## orthorhombic Ba₂NaO₃ (space group #71)
DFT (PBEsol) results
formation energy per atom: -2.0 eV per atom

## ZnSe (space group R3m), -1% biaxial strain in the (0001) plane
LC-ωPBE results
calculated VBM–CBM gap: 7.3 eV
measured: unstrained ZnSe (phase not stated): band gap 2.7 eV (300 K, direct; zincblende and wurtzite not distinguished)